Calculated properties

HSE06 gives monoclinic PtZn₄Ag₄ (Cm, #8) a calculated band gap of 0.00 eV.

PBEsol gives Ca substituting for Ba in Ba2ZnSn (Fm-3m) (1 in 16) a substitutional energy of -0.02 eV.